Computed values

Compound, Space group, Method, Result
Ti5Cr3C2N2, C2, N12, density of electronic states g(E) within roughly 0.4 eV on either side of the Fermi level 0.846 states/eV per atom; electron spin polarization in an energy window around EF 7.29 %; max. atomic spin moment ms 1.185 μ_B
Hg8 S6 Se1 Te1, No. 6, Stillinger-Weber (force field), V/N 26.4 Å^3/atom